r2SCAN+rVV10 run on sodium lead protactinium selenide (Na2Pb3PaSe6) (C2/m) finished: magnitude of m_s(Pa) with SOC = 0.91 μ_B, total m_s (with SOC) = 0.94 μB per formula unit
r2SCAN+rVV10 run on C14H14Cl2Sn (C2/c), 119Sn Mössbauer spectrum finished: Sn Mössbauer shift δ (w.r.t. CaSnO3 or SnO2) = 1.77 mm/s, quadrupole splitting (QS) at the Sn site = 3.31 mm/s, electric field gradient (EFG) V_zz at tin nuclei = -39.4 ×10²¹ V/m², Sn-site field-gradient asymmetry parameter = 0.29
DFT-r2SCAN run on iron cobalt boride (FeCoB) (Fmmm) finished: ε_2 at 3 eV excluding the intraband (Drude) term = 19, ε_2 at 5 eV excluding the intraband (Drude) term = 8.5
DFT-r2SCAN run on nickel tin silicide (Ni5SnSi) (P4/mmm) finished: mean Bader effective charge Q_B of Ni = -0.23 e, mean Bader effective charge Q_B of Sn = 0.54 e, mean Bader effective charge Q_B of Si = 0.60 e
r2SCAN+rVV10 run on cesium potassium oxide (CsK2O) (P-1) finished: C24 = -0.4 GPa, C25 = -0.2 GPa, C26 = 0.0 GPa, C34 = 0.3 GPa, C35 = 0.2 GPa, C36 = -0.1 GPa
DFT-r2SCAN run on Zr-Ta-Ru compound ZrTa2Ru (Immm) finished: magnitude of the Ta quadrupole coupling constant = 761 MHz, maximum tantalum nuclear quadrupole resonance (NQR) frequency = 155 MHz, electric field gradient (EFG) V_zz at ruthenium nuclei = -5.46 ×10²¹ V/m², Ru-site field-gradient asymmetry parameter = 0.47, magnitude of the Ru quadrupole coupling constant = 60.7 MHz, maximum ruthenium nuclear quadrupole resonance (NQR) frequency = 17.5 MHz
DFT-r2SCAN run on Sr2CuSi2O7 (P-421m) finished: G = 43.7 GPa, modulus of elasticity = 114 GPa, negative ratio of transverse to axial strain = 0.30, D_calc = 4.05 g/cm^3, incompressibility K = 95.3 GPa, A_U = 0.21
DFT-r2SCAN run on La2Ag4Zn3 (Fmmm) (remark: elastically unstable) finished: D_calc = 8.15 g/cm^3
DFT-r2SCAN run on La3TiIn12 (P4/mmm) finished: enthalpy of formation = -0.46 eV per atom
r2SCAN+rVV10 run on sodium strontium thorium telluride (Na2SrThTe4) (P2/m) finished: centroid of the occupied Te 5p PDOS (E_VBM = 0) = -1.35 eV
r2SCAN shifted to the HSE06 gap run on rubidium cadmium uranium oxide (Rb4CdU3O12) (Im-3m) finished: refractive index extrapolated to infinite wavelength = 2.02, high-frequency relative permittivity = 4.06, refractive index at 589 nm = 2.07, Abbe number = 24, lowest photon energy with direct absorption coefficient α_dir ≥ 1 μm⁻¹ = 4.26 eV, computed absorption onset energy minus bandgap = 0.45 eV
r2SCAN+rVV10 run on barium strontium aluminum phosphide (BaSr2Al2P4) (C2/m) finished: Pugh ratio (K/G) = 1.58, longitudinal sound velocity v_L = 4.63 km/s, shear-wave speed c_s = 2.71 km/s, Debye-averaged speed of sound = 3.01 km/s, Debye temperature (Θ_D) = 298 K, amorphous limit of the lattice thermal conductivity = 0.62 W/m-K